First-principles data

## Im-3m Nb(110) on P-43m Cu3TaS4(110)
r2SCAN+rVV10 results
minimum interfacial distance: 2.36 Å
interface dipole Δ: 1.00 eV

## Zr3Ti2CuBi3(11-20) surface [P63/mcm]
r2SCAN+rVV10 results
work function: 3.96 eV

## film of FeF2(110) [P42/mnm] on MnF2(110) [P42/mnm]
r2SCAN+rVV10 results
ideal work of separation: 1.47 J/m^2
minimum interfacial distance: 1.98 Å
interface dipole Δ: -0.415 eV

## film of GaAs(110) [F-43m] on Si(110) [Fd-3m], fit 3
r2SCAN+rVV10 results
ideal work of separation: 1.85 J/m^2
minimum interfacial distance: 2.39 Å
interface dipole Δ: -0.344 eV

## film of InP(111)B [F-43m] on Li2O(111) [Fm-3m]
r2SCAN+rVV10 results
ideal work of separation: 0.757 J/m^2
minimum interfacial distance: 2.19 Å
interface dipole Δ: 2.88 eV

## film of Ca3Ti2O7(100) [Cmc21] on ZnO(11-20) [P63mc]
r2SCAN+rVV10 results
ideal work of separation: 2.19 J/m^2
minimum interfacial distance: 2.00 Å
interface dipole Δ: -2.88 eV

## film of PtSn(10-10) [P63/mmc] on 4H SiC(11-20)
r2SCAN+rVV10 results
remark: this method failed a lab check: work of separation
ideal work of separation: 1.91 J/m^2

## monolayer MoSi2N4 on Pb(110)
r2SCAN+rVV10 with HSE06 band edges results
remark: this method failed a lab check: a barrier's change between two contacts, against spectra
Schottky barrier height for electrons: 0.0966 eV
Schottky barrier height for holes: 2.28 eV

## GaAs0.6875P0.25Sb0.0625/MgSSe (Se content 18.75%) interface, (110) orientation, at the in-plane lattice constant of Ge
HSE06 + spin-orbit coupling results
remark: this method failed a lab check: barrier for electrons
barrier height for electrons going from the first layer to the second layer: 0.401 eV

## NdGaO3(001) [Pnma]/CuGaSe2(110) [I-42d] interface
r2SCAN+rVV10 with HSE06 band edges results
remark: 4f levels left out
barrier height for holes going from the film to the substrate: -3.13 eV
barrier height for electrons going from the substrate to the film: 1.18 eV

## C2/c GdNbO4(010) on P21/c La2SiO5(100)
r2SCAN+rVV10 with HSE06 band edges results
remark: 4f levels left out
barrier height for holes going from the film to the substrate: -0.690 eV
barrier height for electrons going from the substrate to the film: -1.75 eV

## Te(10-10) [P3121]/PrOI(001) [P4/nmm] interface
r2SCAN+rVV10 with HSE06 band edges results
remark: 4f levels left out
barrier height for holes going from the film to the substrate: 2.26 eV
barrier height for electrons going from the substrate to the film: -1.65 eV

## ordered In0.75Ga0.25N [Cm]
derived from HSE06 and from an estimate of the branch point (r2SCAN) results
shifted BPE referenced to the bottom of the conduction band: 0.679 eV

## Ge3Te2Se [P-3m1]
HSE06 hybrid DFT results
computed minimum vertical gap between the valence and conduction bands: 0.42 eV
computed band-gap energy (incl. SOC): 0.27 eV

## film of Zn2SnO4(001) [Imma] [spinel (100)] on MgGeAs2(001) [I-42d]
r2SCAN+rVV10 results
ideal work of separation: 1.55 J/m^2
minimum interfacial distance: 1.92 Å
interface dipole Δ: -1.60 eV

## La2ZnBi4(101) surface [P-4m2]
r2SCAN+rVV10 results
surface energy per unit area: 0.86 J/m^2

## film of Ca(100) [Fm-3m] on BaWO4(001) [I41/a]
r2SCAN+rVV10 results
remark: this method failed a lab check: work of separation
ideal work of separation: 1.24 J/m^2

## I4/mmm Pr2O2Te(101) on Fd-3m Ge(111)
r2SCAN+rVV10 with HSE06 band edges results
remark: 4f levels left out
barrier height for holes going from the film to the substrate: 0.0137 eV
barrier height for electrons going from the substrate to the film: 1.59 eV

## film of Hf(10-11) [P63/mmc] on Au(110) [Fm-3m], fit 4
r2SCAN+rVV10 results
ideal work of separation: 4.20 J/m^2
minimum interfacial distance: 2.67 Å
contact potential difference V_CPD: -1.16 eV

## film of KBiS2(10-14) [R-3m] on BaTiO3(010) [Amm2]
r2SCAN+rVV10 results
ideal work of separation: 0.563 J/m^2
minimum interfacial distance: 2.29 Å
interface dipole Δ: -0.164 eV

## I4/mcm CuAl2(110) on P63/mmc Mg(0001)
r2SCAN+rVV10 results
ideal work of separation: 1.64 J/m^2
minimum interfacial distance: 2.66 Å
contact potential difference V_CPD: 0.525 eV

## BeO(11-20) [P63mc]/GeO2(100) [P42/mnm] interface, fit 2
r2SCAN+rVV10 with HSE06 band edges results
barrier height for holes going from the film to the substrate: 1.01 eV
barrier height for electrons going from the substrate to the film: 6.86 eV

## Zr3Mo/amorphous SiO2
r2SCAN meta-GGA results
remark: a learned potential made the glass
EWF: 3.73 eV
work function of the metal surface exposed by separating the interface: 3.27 eV
ideal work of separation with unrelaxed surfaces: 3.13 J/m^2

## In0.5625Al0.3125Ga0.125P/In0.125Ga0.875As0.9375P0.0625 on GaP0.625Sb0.375(001)
HSE06 + spin-orbit coupling results
barrier height for electrons going from the first layer to the second layer: -0.453 eV
barrier height for holes going from the first layer to the second layer: -0.618 eV
computed bandgap of the first layer: 2.20 eV
computed bandgap of the second layer: 1.13 eV